Crystal, Case, Functional, Remark, Result
pristine Ru(0001), "reaction C3H7O* + H2 → iPrOH + H* at a full inhibitor layer of isopropanol (bound by iPrOH → C3H7O* + ½ H2; 3.8 per nm²), 1.57 nm² cell, gas at 10 Pa", transition-state theory on r²SCAN+rVV10, this method missed its lab check on layers' densities and losses; a lower path may exist; the adsorbed molecule has a nearly broken bond; the loss may only thin the layer, "log10 of the site-normalized net reaction rate in s⁻¹ at 150 °C, with competing channels neglected 0.1; log10 of the site-normalized net reaction rate in s⁻¹ at 250 °C, with competing channels neglected 0.6; log10 of the site-normalized net reaction rate in s⁻¹ at 350 °C, with competing channels neglected 1.0; log10 of the site-normalized net reaction rate in s⁻¹ at 450 °C, with competing channels neglected 1.3"
pristine W(110), "reaction Mo(CO)6 → Mo(CO)5* + CO* at a full inhibitor layer of (dimethylamino)dimethyl(octyl)silane (bound by SiMe2(nOct)(NMe2) → SiC11H26N* + CH3*; 1.3 per nm²), 1.48 nm² cell, gas at 10 Pa", transition-state theory on r²SCAN+rVV10, "not checked against measurements; from a constrained structure, not a true saddle; the inhibitors move aside, over an unknown barrier; the rate leaves out the wait in a deeper state, so may be far too fast; the top may be a constrained point on the way into the layer; with estimated vibrations", "log10 of the site-normalized net reaction rate in s⁻¹ at 150 °C, with competing channels neglected -0.3; log10 of the site-normalized net reaction rate in s⁻¹ at 250 °C, with competing channels neglected -0.3; log10 of the site-normalized net reaction rate in s⁻¹ at 350 °C, with competing channels neglected -0.3"
a-HfO2 slab with 6.7 surface OH per nm², "reaction O-H* + Hf(MeCp)2Me(OMe) → O-Hf(MeCp)2(OMe)* + CH4 (Hf(MeCp)2Me(OMe) = methoxo(methyl)bis(methylcyclopentadienyl)hafnium) at a full inhibitor layer of ethanol (bound by EtOH + OH* → C2H5O* + H2O; 5.9 per nm²), 1.19 nm² cell", rev-vdW-DF2//r²SCAN+rVV10, "not checked against measurements; a surface atom is drawn up, over an unknown barrier; one patch of a glass that a learned potential made", "reaction energy from the separated reactants to the adsorbed products -0.03 eV; overall reaction energy, separated reactants to separated products 0.17 eV"
pristine Cu(111), "reaction HfCp(OMe)3 → Hf(C5H5)(OMe)2* + OMe* (HfCp(OMe)3 = (cyclopentadienyl)trimethoxohafnium) at a full inhibitor layer of butanethiol (bound by BuSH → C4H9S* + ½ H2; 6.1 per nm²), less one molecule per cell,, 1.48 nm² cell, gas at 10 Pa", transition-state theory on optB88-vdW//r²SCAN+rVV10, "not checked against measurements; a product has no bond to the surface, and might desorb; includes a rearrangement of the surface; the inhibitors move aside, over an unknown barrier; with estimated vibrations", "log10 k_r (reverse reaction, k_r in s⁻¹) at 250 °C 1.7"
"dried a-SiO2 with strained, exposed Si sites and 1.4 free OH/nm²", "bis(ethylcyclopentadienyl)ruthenium adsorbed on a full inhibitor layer of aniline (bound by aniline → C6H6N* + H*; 1.4 per nm²), less one molecule per cell,, 1.45 nm² cell, gas at 10 Pa", transition-state theory on rev-vdW-DF2//r²SCAN+rVV10, not checked against measurements; crowded by its periodic images; one patch of a glass that a learned potential made; the slab has a lower form; with estimated vibrations, "log10 θ_mol,eq (fractional, non-reactive) at 250 °C -5.5"
"CoSi2(111) terminating in a Si-Co-Si sandwich layer, without adsorbates", "reaction HfCl4 → HfCl3* + Cl* at a full inhibitor layer of butanethiol (bound by BuSH → C4H9S* + H*; 3.6 per nm²), less one molecule per cell,, 1.10 nm² cell, gas at 10 Pa", transition-state theory on r²SCAN+rVV10, "not checked against measurements; from a constrained structure, not a true saddle; the product can fall back, so it assumes a further step that takes 1 s; the top may be a constrained point on the way into the layer; with estimated vibrations", "log10 of the site-normalized net reaction rate in s⁻¹ at 150 °C, with competing channels neglected -2.4; log10 of the site-normalized net reaction rate in s⁻¹ at 250 °C, with competing channels neglected -4.5; log10 of the site-normalized net reaction rate in s⁻¹ at 350 °C, with competing channels neglected -5.8"
RuO2(110) (clean surface), "HfCl4 adsorbed, 1.18 nm² cell", rev-vdW-DF2//r²SCAN+rVV10, this method missed its lab check on desorption; its electronic state is in doubt; r2SCAN+rVV10's magnetism here may be an artefact, "molecular E_ads, negative for exothermic adsorption -3.07 eV"
"Cu2O(100) with 5.6 bridging OH per nm² (a model of copper's native oxide), carrying the product of O-H* + WF6 → O-WF5* + HF", "reaction WF5* + H2 → WHF4* + HF, 1.43 nm² cell, gas at 10 Pa", transition-state theory on HSE06-D3(BJ)//r²SCAN+rVV10, not checked against measurements; the path was followed in a higher electronic state, "log10 of the site-normalized net reaction rate in s⁻¹ at 150 °C, with competing channels neglected -16.2; log10 of the site-normalized net reaction rate in s⁻¹ at 250 °C, with competing channels neglected -12.7; log10 of the site-normalized net reaction rate in s⁻¹ at 350 °C, with competing channels neglected -10.3; log10 of the site-normalized net reaction rate in s⁻¹ at 450 °C, with competing channels neglected -8.6"
bare TiN(100), "reaction Ru(EtCp)2 → C14H17Ru* + H* (by C-H scission, on the surface's metal atoms; Ru(EtCp)2 = bis(ethylcyclopentadienyl)ruthenium) at a full inhibitor layer of octylphosphonic acid (bound by OctPO3H2 → PC8H18O3* + ½ H2; 5.0 per nm²), less one molecule per cell,, 1.78 nm² cell", optB88-vdW//r²SCAN+rVV10, "not checked against measurements; a lower path may exist; from a constrained structure, not a true saddle", "transition-state level, with the zero of energy at the separated reactants 2.81 eV; ΔE‡ shift of the TS level by the inhibitor (inhibited − uninhibited, best site on each) 2.60 eV"
hydroxylated rutile SnO2(110) (4.7 terminal and 4.7 bridging OH per nm²), "reaction O-H* + MoOCl4 → O-MoCl4(OH)*, 1.29 nm² cell", r²SCAN+rVV10, other bonds change too; sensitive to the slab's thickness; the saddle may be that of another motion, partial charge of the reacting H atom at the transition state from Bader analysis 0.64 e; partial charge of the reacting Mo atom at the transition state from Bader analysis 2.57 e
"β-Si3N4(0001) surface with OH and NH densities of 6.0 and 6.0 nm⁻², respectively", "reaction O-H* + Ru(EtCp)(dmpd) → O-Ru(dmpd)* + EtCpH (Ru(EtCp)(dmpd) = (2,4-dimethylpentadienyl)(ethylcyclopentadienyl)ruthenium), 1.50 nm² cell, gas at 10 Pa", transition-state theory on r²SCAN+rVV10, this method missed its lab check on sticking probabilities; the slab has a lower form, "log10 of the site-normalized net reaction rate in s⁻¹ at 150 °C, with competing channels neglected -13.6; log10 of the site-normalized net reaction rate in s⁻¹ at 250 °C, with competing channels neglected -10.1; log10 of the site-normalized net reaction rate in s⁻¹ at 350 °C, with competing channels neglected -7.9; log10 of the site-normalized net reaction rate in s⁻¹ at 450 °C, with competing channels neglected -6.8"
Ge(100) (2×1) reconstructed surface with every dimer atom capped by one H, "reaction Si2H6 → SiH2(SiH3)* + H*, 1.28 nm² cell, gas at 10 Pa", transition-state theory on rev-vdW-DF2//r²SCAN+rVV10, this method missed its lab check on sticking probabilities; with estimated vibrations, "log10 of the site-normalized net reaction rate in s⁻¹ at 150 °C, with competing channels neglected -14.8; log10 of the site-normalized net reaction rate in s⁻¹ at 250 °C, with competing channels neglected -11.7; log10 of the site-normalized net reaction rate in s⁻¹ at 350 °C, with competing channels neglected -9.8; log10 of the site-normalized net reaction rate in s⁻¹ at 450 °C, with competing channels neglected -9.8"
a-Al2O3 slab with 7.2 surface OH per nm², "reaction O-H* + MoO2(acac)2 → O-MoO2(acac)* + Hacac (MoO2(acac)2 = bis(acetylacetonato)dioxomolybdenum) at a full inhibitor layer of aniline (bound by aniline + OH* → C6H6N* + H2O; 4.5 per nm²), less one molecule per cell,, 1.11 nm² cell, gas at 10 Pa", transition-state theory on r²SCAN+rVV10, "not checked against measurements; a higher saddle may lie on the way; crowded by its periodic images; from a constrained structure, not a true saddle; one patch of a glass that a learned potential made; the slab has a lower form; the top may be a constrained point on the way into the layer; with estimated vibrations", base-10 logarithm of the Arrhenius A factor for reaction from the adsorbed precursor state in s⁻¹ at 250 °C 10.3; log10 of the forward rate constant from the adsorbed state (s⁻¹) at 250 °C -23.2
pristine Mo(110), "triisobutylaluminium adsorbed on a full inhibitor layer of butanethiol (bound by BuSH → C4H9S* + ½ H2; 5.9 per nm²), 1.54 nm² cell, gas at 10 Pa", transition-state theory on optB88-vdW//r²SCAN+rVV10, not checked against measurements; with estimated vibrations, "log10 θ_mol,eq (fractional, non-reactive) at 250 °C -7.1"
"Si(100)-(2×1), with one NH2 and one H on each dimer, and every NH2 on the same side of the row", "reaction N-H* + HfCl4 → N-HfCl3* + HCl at a full inhibitor layer of butanethiol (bound by BuSH + NH2* → C4H9S* + NH3; 3.4 per nm²), less one molecule per cell,, 1.18 nm² cell, gas at 10 Pa", transition-state theory on HSE06-D3(BJ)//r²SCAN+rVV10, "not checked against measurements; from a constrained structure, not a true saddle; with estimated vibrations", "Arrhenius activation energy at 250 °C, relative to the adsorbed state 1.52 eV; log10 of the forward rate constant from the adsorbed state (s⁻¹) at 250 °C -0.4; log10 k_r (reverse reaction, k_r in s⁻¹) at 250 °C 10.5; log10 of the reaction probability at 250 °C -3.1"